DFT results

Ti3Cu2Ga (P4/mmm), (110) surface plane, slab thickness = 5.9 Å
functional: HSE
computed electronic band gap: 0.0 eV

BaI2O6 (C2/c)
functional: sX-LDA
computed electronic band gap: 4.8 eV

HfTiCoIn (P4mm)
functional: HSE
computed electronic band gap: 0.0 eV

Ta4Nb3 (R-3m)
functional: r²SCAN
computed electronic band gap: 0.0 eV

MgYPt4Al2 (R-3m), (11-20) surface plane, slab thickness = 10.7 Å
functional: HSE
computed electronic band gap: 0.0 eV

Cd5SSe4 (I-4m2), (100) surface, 8.5 Å film
functional: HSE
computed electronic band gap: 2.3 eV

Cs2Ga2AsPO (Cm)
functional: r²SCANh
computed electronic band gap: 1.9 eV

Ba2AuP (Fm-3m), (110) surface plane, slab thickness = 13.8 Å
functional: HSE03
computed electronic band gap: 0.8 eV